Calculated properties

bare Mo(110) facet, reaction MoO2Cl2 → MoOCl2* + O* (dissociative adsorption), cell cross-section 1.12 nm² parallel to the surface | r²SCAN+rVV10 (remark: this method missed its lab check on barriers; a lower path may exist; other bonds change too) | energy barrier measured from the start of the path: 0.02 eV | apparent activation energy (TS relative to the separated reactants): -4.88 eV | reverse reaction barrier: 0.61 eV
amorphous SiO2 with 4.1 OH per nm², carrying the product of O-H* + RuCp2 → O-Ru(C5H5)* + CpH, reaction Ru(C5H5)* + H2 → RuH* + CpH, 1.45 nm² cell | ωB97M-V//r²SCAN+rVV10 (remark: not checked against measurements; a lower path may exist; a structure isn't fully relaxed; one patch of a glass that a learned potential made; the precursor's own reaction is doubtful; the slab has a lower form) | reaction barrier from the adsorbed state: 1.52 eV | apparent barrier (transition state vs. separated reactants): 1.13 eV
H-precovered GaN(0001), reaction site excepted, reaction NH2* + H* → NH* + H2(g) (elimination from an adsorbed fragment; the group's H leaves with the other site's H) at two neighbouring top atoms (Ga-NH2 and Ga-H), three-quarters of the surface atoms H-terminated, A = 1.05 nm² per cell | r²SCAN+rVV10 (remark: not checked against measurements; the surface rearranged as it relaxed) | forward reaction barrier, E_a,fwd: 1.93 eV | reverse activation energy from the adsorbed products: 0.69 eV
5-coordinate surface site on α-AlF3(01-12), ligand transfer F* + SiCl2(CH3)2 → Cl* + SiFCl(CH3)2, which hands Cl to a top Al atom (originally bonded to 5 F), simulation cell with a 1.92 nm² cross-section parallel to the surface | ωB97M-V//r²SCAN+rVV10 (remark: r2SCAN+rVV10 missed its lab check on barriers) | energy barrier from the adsorbed state: 0.32 eV | energy of the transition state relative to the isolated reactants: -0.68 eV | reverse activation energy from the adsorbed products: 0.53 eV
Si(100)-(2×1):H with one H per dimer atom, reaction BuSH → SBu* + H* (by S-H scission, opening one of the surface's Si-Si bonds; BuSH = butanethiol), cell footprint 1.18 nm² | optB88-vdW//r²SCAN+rVV10 (remark: r2SCAN+rVV10 missed its lab check on barriers) | reaction barrier from the adsorbed state: 1.34 eV | apparent barrier (transition state vs. separated reactants): 0.83 eV
amorphous Ta2O5 with 4.7 OH per nm², reaction O-H* + Ru(EtCp)(NC4H4) → O-Ru(EtCp)* + pyrrole (Ru(EtCp)(NC4H4) = (ethylcyclopentadienyl)(pyrrolyl)ruthenium), 1.27 nm² cell | HSE06-D3(BJ)//r²SCAN+rVV10 (remark: r2SCAN+rVV10 missed its lab check on barriers; a lower path may exist; one patch of a glass that a learned potential made; the slab has a lower form) | reaction barrier from the adsorbed state: 1.44 eV | apparent barrier (transition state vs. separated reactants): -0.74 eV
Cl/NH-terminated β-Si3N4(0001) (6.0 Cl nm⁻², 6.0 NH nm⁻²), reaction Cl* + SiMe3(NMe2) → NMe2* + SiMe3Cl (SiMe3(NMe2) = (dimethylamino)trimethylsilane), cell footprint 1.50 nm² | HSE06-D3(BJ)//r²SCAN+rVV10 (remark: r2SCAN+rVV10 missed its lab check on barriers; the saddle covers only part of the step) | reaction barrier from the adsorbed state: 3.83 eV | apparent barrier (transition state vs. separated reactants): 3.34 eV
Cl-passivated Si(001)-(2×1), reaction SiH4(g) + Cl* → SiH3* + HCl(g) (exchange with a surface group; the two bonds swap partners) at a surface Ge atom next to Si, cell cross-section 2.36 nm² parallel to the surface | RPBE//r²SCAN+rVV10 (remark: not checked against measurements; a higher saddle may lie on the way; other bonds change too; the saddle covers only a later part of the step) | energy barrier measured from the adsorbed state: 2.25 eV | apparent activation energy (TS relative to the separated reactants): 2.33 eV | reverse activation energy from the adsorbed products: 1.10 eV
H-terminated Si0.75Ge0.25(001)-(2×1) at the in-plane lattice parameter of Si (−1.0% strain), reaction PH3(g) + H* → PH2* + H2(g) (exchange with a surface group; the two bonds swap partners) at a surface Si atom, cell cross-section 2.36 nm² parallel to the surface | RPBE//r²SCAN+rVV10 (remark: not checked against measurements; one random arrangement of the alloy) | energy barrier measured from the adsorbed state: 2.06 eV | apparent activation energy (TS relative to the separated reactants): 2.27 eV | reverse activation energy from the adsorbed products: 2.34 eV | overall reaction barrier, maximum energy rise from any state to a subsequent state, including product desorption: 2.27 eV
Pt(111) with 0.9 F per nm² on its terrace, etch step *Pt + *F → PtF(g) (the Pt is an adatom, and takes F from the terrace), 1.07 nm² cell | rev-vdW-DF2//r²SCAN+rVV10 (remark: not checked against measurements; another form of the site takes a further ligand with no barrier; its electronic state is in doubt; the saddle may be that of another motion) | ΔE‡: 0.24 eV | reverse activation energy from the adsorbed products: 1.21 eV
AlN(10-10) with full NH2 coverage of the surface Al sites and full H coverage of the surface N sites (one per site), reaction N-H* + AlMe2(OiPr) → N-AlMe(OiPr)* + CH4 (first ligand exchange), cell cross-section 0.93 nm² parallel to the surface | r²SCAN+rVV10 (remark: this method missed its lab check on barriers; a higher saddle may lie on the way; other bonds change too) | energy barrier measured from the adsorbed state: 1.16 eV | apparent activation energy (TS relative to the separated reactants): -0.62 eV | reverse activation energy from the adsorbed products: 2.07 eV
otherwise hydrogen-covered GaN (0001) face with a single Si atom incorporated at the closest equivalent outermost-layer site not directly bonded to the reaction center, reaction NH3(g) + CH3* → NH2* + CH4(g) (exchange with a surface group; the molecule's H atom bonds to the surface group's C atom, and the rest of the molecule stays on the surface) at a surface Ga atom, θ(H) = 3/4, H adsorbed on a neighbouring Ga atom, in-plane cell area 1.05 nm² | ωB97M-V//r²SCAN+rVV10 (remark: not checked against measurements) | energy barrier measured from the adsorbed state: 1.66 eV | apparent activation energy (TS relative to the separated reactants): -0.31 eV | reverse activation energy from the adsorbed products: 0.35 eV